Simulation summary

crystal; space group; system; experimental value; method; result
MgHg2Te3 (magnesium mercury telluride); Cc, no. 9; (010) slab, 13.7 Å thick film; -; r2SCAN; valence band maximum below the vacuum level 5.33 eV
cadmium pyrotantalate; Fd-3m, no. 227; -; a = 10.376 Å (cubic, romeite type); HSE06; "density 8.237 g cm⁻³; average distance from each atom to its closest neighbor 2.045 Å; a-axis lattice constant 10.41 Å; average bond length from Cd to its 2 closest atoms 2.253 Å"